- Mo2VSe6 in #8: r²SCAN+rVV10 (remark: doubtful: it includes the strain energy of another functional's geometry) energy of formation -0.75 eV per atom
- Sn6CuAg5 in #148: r²SCAN-L (remark: doubtful: it includes the strain energy of another functional's geometry) energy of formation 0.10 eV per atom
- BaCa2ZnSe4 in Cmcm: r2SCAN energy of formation -1.94 eV per atom
- TiNbO4 in #51: r²SCAN+D3(BJ) (remark: doubtful: it includes the strain energy of another functional's geometry) energy of formation -2.88 eV per atom
- Hf2TaMoGe2 in Pmc21: MACE-MPA-0 (machine-learned potential) energy of formation -0.58 eV per atom
- PdCu4Zn5 in #123: HSE06 (remark: doubtful: it includes the strain energy of another functional's geometry) energy of formation -0.23 eV per atom
- Mg3SiO in #74: MACE-MPA-0 (machine-learned potential) (remark: doubtful) energy of formation -1.03 eV per atom
- Zr4SiGe7 in #8: r²SCAN+SOC energy of formation -0.63 eV per atom
- In2Al2PAs3 in #156: PET-OMAD-S (machine-learned potential) energy of formation -0.30 eV per atom
- TlPbBr3 in Cmcm: HSE06 energy of formation -1.04 eV per atom
- Ga8Al2AsPSb8 in Cm: r2SCAN energy of formation -0.25 eV per atom
- BaCa3Ru4O12 in Pm: MS-PBEl (remark: doubtful: it includes the strain energy of another functional's geometry) energy of formation -1.72 eV per atom